{"compound": "YMnGe2", "space_group": "#55", "method": "r2SCAN", "volume [Å³/atom]": 19}